Calculated properties

- the gas-phase dissociation GeCl2I2 → GeCl2I + I: r2SCAN-D4//ωB97X-D3(BJ) (remark: not checked against measurements) BDE at 0 K 2.33 eV
- the gas-phase dissociation SnF4(C2H4) → SnF3(C2H4) + F: r2SCAN-D4//ωB97X-D3(BJ) (remark: not checked against measurements) BDE at 0 K 4.42 eV
- reaction Mo(O)HCl(g) → MoHCl(g) + O(g): ωB97M-V//ωB97X-D3(BJ) (remark: not checked against measurements) BDE at 0 K 6.52 eV
- gas-phase dissociation Ir(EtCp)(CO) → Ir(CO) + EtCp: ωB97M-V//ωB97X-D3(BJ) (remark: not checked against measurements; a ground state's spin is unsure) BDE at 0 K 3.21 eV
- reaction Sb(CF3)Cl2(g) → Sb(CF3)Cl(g) + Cl(g): r2SCAN-D4//ωB97X-D3(BJ) (remark: not checked against measurements) BDE at 0 K 3.36 eV
- gas-phase dissociation Hacac → CH3C(O)CHC(CH2)OH + H, parent molecule: acetylacetone (enol): ωB97M-V//ωB97X-D3(BJ) (remark: not checked against measurements) BDE at 0 K 3.89 eV
- reaction Zr(O)H2(g) → ZrH2(g) + O(g): ωB97M-V//ωB97X-D3(BJ) (remark: not checked against measurements) BDE at 0 K 7.85 eV
- gas-phase dissociation PH2(NHMe) → PH(NHMe) + H: r2SCAN-D4//ωB97X-D3(BJ) (remark: not checked against measurements) BDE at 0 K 3.04 eV
- gas-phase dissociation HtBu-amd → (CH3)2CNC(CH3)NHC(CH3)3 + CH3, parent molecule: N,N'-di-tert-butylacetamidine: ωB97M-V//ωB97X-D3(BJ) (remark: not checked against measurements) BDE at 0 K 3.16 eV
- gas-phase dissociation i-C3F7OCH3 → CH3OC(CF3)2 + F, parent molecule: heptafluoroisopropyl methyl ether: ωB97M-V//ωB97X-D3(BJ) (remark: not checked against measurements) BDE at 0 K 4.73 eV
- the gas-phase dissociation SiH(OEt)3 → Si(OEt)3 + H: B2GP-PLYP-D3(BJ)//ωB97X-D3(BJ) (remark: not checked against measurements) BDE at 0 K 4.05 eV
- reaction WOF4(AsH3)(g) → WOF3(AsH3)(g) + F(g): PBE0-D3(BJ)//ωB97X-D3(BJ) (remark: not checked against measurements) BDE at 0 K 5.02 eV
- gas-phase dissociation ZrF4(NHMe2) → ZrF4 + HNMe2: r2SCAN-D4//ωB97X-D3(BJ) (remark: not checked against measurements) BDE at 0 K 1.11 eV
- gas-phase dissociation MeCpH → C5H5 (SMILES [C]1=CC=CC1) + CH3, parent molecule: 1-methylcyclopentadiene: PBE0-D3(BJ)//ωB97X-D3(BJ) (remark: not checked against measurements) BDE at 0 K 4.54 eV
- gas-phase dissociation Si(SiMe3)F2 → SiF2 + SiMe3: PBE0-D3(BJ)//ωB97X-D3(BJ) (remark: not checked against measurements) BDE at 0 K 1.56 eV
- reaction CHFBr(g) → CHBr(g) + F(g): PBE0-D3(BJ)//ωB97X-D3(BJ) (remark: not checked against measurements; a ground state's spin is unsure) BDE at 0 K 5.04 eV
- gas-phase dissociation IrMeF → IrMe + F: r2SCAN-D4//ωB97X-D3(BJ) (remark: not checked against measurements; a ground state's spin is unsure) BDE at 0 K 4.22 eV
- reaction As(O)H2(g) → AsH2(g) + O(g): B2GP-PLYP-D3(BJ)//ωB97X-D3(BJ) (remark: not checked against measurements) BDE at 0 K 3.16 eV
- the gas-phase dissociation Te(SiMe3)F → Te(SiMe3) + F: CCSD(T)//ωB97X-D3(BJ) (remark: not checked against measurements) BDE at 0 K 3.44 eV
- reaction PtF6(g) → PtF5(g) + F(g): PBE0-D3(BJ)//ωB97X-D3(BJ) (remark: not checked against measurements) BDE at 0 K 2.18 eV
- reaction Zr(O)H(g) → ZrH(g) + O(g): r2SCAN-D4//ωB97X-D3(BJ) (remark: not checked against measurements; a ground state's spin is unsure) BDE at 0 K 7.87 eV
- reaction AlBrI(g) → AlI(g) + Br(g): r2SCAN-D4//ωB97X-D3(BJ) (remark: not checked against measurements) BDE at 0 K 2.77 eV
- cleavage of the NiBr–NH2 bond in gas-phase NiBr(NH2): PBE0-D3(BJ)//ωB97X-D3(BJ) (remark: not checked against measurements) BDE at 0 K 3.07 eV
- gas-phase dissociation MoCpCl(CO)3 → MoCp(CO)3 + Cl: PBE0-D3(BJ)//ωB97X-D3(BJ) (remark: not checked against measurements) BDE at 0 K 3.08 eV